Computed values

The (130) surface of InAl4N5 (I-4) was studied in r²SCAN, where its surface energy equals 2.81 J/m2.